Computed values

a mean-field microkinetic model on r2SCAN+rVV10//rev-vdW-DF2 (worse than guessing on published processes) predicts that thermal ALD of NiAl on Al-terminated NiAl(100) from Ni(tmeda)Cl2, then AlI3, then H2 (doses: 10 Pa for 2 s then 100 Pa for 10 s then 100 Pa for 10 s, with 5 s purges, tmeda: tetramethylethylenediamine) (remark: this model missed its lab check; growth from the precursor alone may be false; the precursor already loosens a ligand as it lands; the model has no sink for the precursor's carbon, so any that stays limits growth; the precursor may be bound too weakly, as this method favours another spin; no growth of NiAl, with solid C favoured; that may be false, as this functional puts deposition too far uphill) has a net GPC (Al, 100 °C) of 0.00 atoms/nm² and a net GPC (Ni, 100 °C) of 0.00 atoms/nm².